KFeCrS3 (P21/m) was studied in r2SCAN, where its calculated band gap equals 0.00 eV.
Within HSE06, BaMgBr4 (I41/a) is found to have a calculated band gap of 5.52 eV.
Within HSE06, CaZn2Br6·6H2O (C2/m) is found to have a calculated band gap of 5.02 eV.
Within r2SCAN, Ti2IrPt5 (Pbam) is found to have a calculated band gap of 0.00 eV.
KLi2PbF8 (P-1) was studied in r2SCAN, where its calculated band gap equals 2.35 eV.
Measurements on In2O3 (cubic bixbyite, Ia-3) find a band gap of 2.9 eV (indirect). Rh2O3(II)-type In2O3 was studied in HSE06, where its calculated band gap equals 2.48 eV.
YAgSnTe3 (Cmcm) was studied in HSE06, where its calculated band gap equals 0.67 eV.
Within r2SCAN, Ba5Ga5Pb (P-6m2) is found to have a calculated band gap of 0.00 eV.
U3Sb4 (I-43d) was studied in r2SCAN+rVV10, where its calculated band gap equals 0.00 eV.
Na8SnSb4 (Fd-3m) was studied in HSE06, where its calculated band gap equals 0.79 eV.
Within HSE06, Tl5US5 (C2/m) is found to have a calculated band gap of 1.99 eV.
Within r2SCAN, Sc5Pt2 (Ibam) is found to have a calculated band gap of 0.00 eV.
CrSbBr6 (C2) was studied in HSE06, where its calculated band gap equals 2.25 eV.
KH2C10O8S4 (P-1) was studied in r2SCAN, where its calculated band gap equals 0.00 eV.
Within HSE06, BaB4O7 (Pnma) is found to have a calculated band gap of 8.39 eV.
AgOsCl5 (C2/c) was studied in HSE06, where its calculated band gap equals 1.80 eV.
Within HSE06, BiScSe3 (P21/m) is found to have a calculated band gap of 1.54 eV.
CrMnP (Pnma) was studied in HSE06, where its calculated band gap equals 0.00 eV.
Within HSE06, Ca3Ta2O8 (Cmce) is found to have a calculated band gap of 6.14 eV.
Sr3AsP (P21/c) was studied in HSE06, where its calculated band gap equals 1.15 eV.
YPd6Zn6 (Immm) was studied in r2SCAN, where its calculated band gap equals 0.00 eV.
Within HSE06, Ba2CuMo2F14 (C2/c) is found to have a calculated band gap of 2.56 eV.
Within r2SCAN, Y2Ni3CuSn4 (P-4m2) is found to have a calculated band gap of 0.00 eV.
Within HSE06, Fe2Ga2S5 (P-3m1) is found to have a calculated band gap of 1.86 eV.